LuCu5S4 in P2/m by HSE06 => computed electronic band gap 2.2 eV
orthorhombic Ag$_2$CrO$_4$, start: r²SCAN by GW (G0W0 from r²SCAN) => computed electronic band gap 2.3 eV; vs observed: band gap = 1.8 eV
Cs3TlF4 in I4/mmm by HSE06 => computed electronic band gap 5.4 eV
AcPoCl in Pnma by HSE06 => computed electronic band gap 1.8 eV
Th$_2$C$_2$Br in No. 12 by PBE => computed electronic band gap 0.0 eV
SrNi2Si4 in I4/mmm by r2SCAN => computed electronic band gap 0.0 eV
ordered Fe$_3$Ga$_{0.5}$Al$_{0.5}$ in No. 123 by r2SCAN => computed electronic band gap 0.0 eV
Sr$_3$Ho$_4$O$_9$ in No. 146 by HSE06 (remark: 4f levels left out) => computed electronic band gap 5.2 eV
TlCuHfS$_3$ in No. 63 by r2SCAN => computed electronic band gap 1.1 eV
ZnGaSbTe in No. 1 by r²SCAN+rVV10 => computed electronic band gap 0.9 eV
Mg$_2$VH$_6$ in No. 136 by r2SCAN => computed electronic band gap 1.9 eV
TlHgAu(CN)$_3$ in No. 12 by r²SCAN+rVV10 => computed electronic band gap 2.4 eV
PbHfF6 in R-3 by r2SCAN => computed electronic band gap 6.2 eV
ZrNbAl in No. 139 by r2SCAN => computed electronic band gap 0.0 eV
EuCdO$_2$ in No. 166 by r2SCAN => computed electronic band gap 0.0 eV
Cr$_5$O$_{12}$ in No. 60 by r²SCAN+U => computed electronic band gap 1.9 eV
ordered NbBr$_{2.5}$Cl$_{1.5}$ in No. 9 by HSE06 => computed electronic band gap 1.4 eV
YAsOSe$_2$ in No. 15 by GW (G0W0 from r²SCAN) => computed electronic band gap 1.5 eV
SrP$_2$N$_4$ in No. 182 by HSE06 => computed electronic band gap 4.2 eV
TiBAsO$_6$ in No. 1 by HSE06 => computed electronic band gap 5.5 eV
KTl$_2$Ag$_3$S$_3$ in No. 167 by HSE06 => computed electronic band gap 1.3 eV
Cs2Zn3TeS3 in Cc by r²SCAN+rVV10 => computed electronic band gap 2.9 eV
Cu2GaAlSe4 in Pc, start: r²SCAN by GW (G0W0 from r²SCAN) => computed electronic band gap 1.3 eV; vs observed: CuAl0.5Ga0.5Se2 (alloy): band gap = 2.21 eV (single crystal, 10 K, from A exciton series, wavelength-modulated reflectivity)
BaSn$_2$ in No. 141 by LDA => computed electronic band gap 0.0 eV